Ag12AlSiSb2 (space group Fmm2) | PBEsol | mean Al–neighbor distance (12 nearest neighbors): 2.881 Å